Simulation summary

MACE-MPA-0+D3(BJ) (machine-learned potential) predicts that Al$_{6}$As$_{7}$Ga (R3m, no. 160) has a formation energy from the elements of -0.4 eV per atom.